First-principles data

Sc₄P₃Bi (No. 221) | MACE-MPA-0 (machine-learned potential) | lowest q = 0 optical phonon frequency ν_opt (minus sign if imaginary): 61.94 1/cm
ScGaB2O6 (R-3) | GGA-PBEsol | lowest q = 0 optical phonon frequency ν_opt (minus sign if imaginary): 201.0 1/cm | average high-frequency dielectric constant: 3.868 | polarization-averaged long-wavelength refractive index: 1.967 | birefringence (ne − no): -0.097
FePdP (No. 129) | PET-OMat-S (machine-learned potential) | lowest q = 0 optical phonon frequency ν_opt (minus sign if imaginary): 72.79 1/cm
ordered Rb₁.₅K₀.₅MgPb (No. 6) | PET-OMAD-S (machine-learned potential) | lowest q = 0 optical phonon frequency ν_opt (minus sign if imaginary): 34.55 1/cm
C₄H₁₀O (No. 1), P = 6 GPa | rVV10 | lowest q = 0 optical phonon frequency ν_opt (minus sign if imaginary): 106.4 1/cm
CsRbBrI (P4/mmm), -3% uniaxial strain along [100] | r2SCAN+D4 | lowest q = 0 optical phonon frequency ν_opt (minus sign if imaginary): 22.04 1/cm
RbKTiCl6 (I-4) | GGA-PBEsol | lowest q = 0 optical phonon frequency ν_opt (minus sign if imaginary): 13.29 1/cm | average high-frequency dielectric constant: 3.470 | polarization-averaged long-wavelength refractive index: 1.863 | birefringence (ne − no): 0.000
Pb₃Zn₂S₅ (No. 139) | GGA-PBEsol | lowest q = 0 optical phonon frequency ν_opt (minus sign if imaginary): -165.5 1/cm
ThOI2 (R3m) | rev-vdW-DF2 | lowest q = 0 optical phonon frequency ν_opt (minus sign if imaginary): 69.31 1/cm
HfMo₂Mn (No. 216) | PET-OMat-S (machine-learned potential) | lowest q = 0 optical phonon frequency ν_opt (minus sign if imaginary): 182.5 1/cm
ordered TiRhGa₀.₅Al₀.₅ (No. 187) | GGA-PBEsol | lowest q = 0 optical phonon frequency ν_opt (minus sign if imaginary): 37.03 1/cm
FeNiAl2 (P4/mmm) | HSE12s (remark: doubtful: differences from other cells or methods may come from unequal k-meshes, smearings or other settings) | lowest q = 0 optical phonon frequency ν_opt (minus sign if imaginary): 202.1 1/cm
ReO₃ (No. 191) | HSE | lowest q = 0 optical phonon frequency ν_opt (minus sign if imaginary): 34.60 1/cm
HfPd₂In (No. 123) | optB88-vdW | lowest q = 0 optical phonon frequency ν_opt (minus sign if imaginary): 81.61 1/cm
AgCuBrI (No. 156) | GGA-PBEsol | lowest q = 0 optical phonon frequency ν_opt (minus sign if imaginary): 27.20 1/cm
NbWRuNi₅ (No. 25) | MACE-MPA-0 (machine-learned potential) | lowest q = 0 optical phonon frequency ν_opt (minus sign if imaginary): 109.5 1/cm
4H-GeC, uniaxial strain ε = -3% along [0001] | r²SCAN | lowest q = 0 optical phonon frequency ν_opt (minus sign if imaginary): 122.6 1/cm | average high-frequency dielectric constant: 7.459 | polarization-averaged long-wavelength refractive index: 2.731 | birefringence (ne − no): -0.038
Hf₂RuNiBi₂ (No. 122) | GGA-PBEsol | lowest q = 0 optical phonon frequency ν_opt (minus sign if imaginary): 66.02 1/cm
YZrPt₂ (No. 123) | GGA-PBEsol | lowest q = 0 optical phonon frequency ν_opt (minus sign if imaginary): 64.79 1/cm
MoPdS4 (P21/c) | SevenNet-0 (machine-learned potential) | lowest q = 0 optical phonon frequency ν_opt (minus sign if imaginary): 23.77 1/cm
Rb2SrCdSb2 (P-4m2) | PET-OMAD-S (machine-learned potential) | lowest q = 0 optical phonon frequency ν_opt (minus sign if imaginary): 49.51 1/cm
C₄H₁₂F₄O₂S₂Sn₂ (No. 2), P = 6 GPa | rVV10 | lowest q = 0 optical phonon frequency ν_opt (minus sign if imaginary): 70.91 1/cm
ordered Ba₀.₅Sr₀.₅AuSF (No. 99) | r²SCAN | lowest q = 0 optical phonon frequency ν_opt (minus sign if imaginary): -126.8 1/cm
cubic Laves phase ScNi₂, P = 10 GPa | GGA-PBEsol | lowest q = 0 optical phonon frequency ν_opt (minus sign if imaginary): 115.3 1/cm